{"formula": "orthorhombic Ba2ZnSb2", "sg": "Cmc2_1, No. 36", "xc": "r2SCAN+rVV10", "Ba 5p orbital occupancy per atom": 6.0, "Ba 5p-band center vs. VBM (occupied states) [eV]": -13.59, "Zn 3d orbital occupancy per atom": 10, "Zn 3d-band center vs. VBM (occupied states) [eV]": -7.18, "Sb 5s orbital occupancy per atom": 1.8, "Sb 5s-band center vs. VBM (occupied states) [eV]": -8.61}
{"formula": "(XeF2)(IF5)", "sg": "I4/m", "xc": "r2SCAN+rVV10", "Xe 5p orbital occupancy per atom": 4.6, "Xe 5p-band center vs. VBM (occupied states) [eV]": -1.95, "I 5p orbital occupancy per atom": 1.8, "I 5p-band center vs. VBM (occupied states) [eV]": -5.67, "F 2p orbital occupancy per atom": 5.4, "F 2p-band center vs. VBM (occupied states) [eV]": -2.78}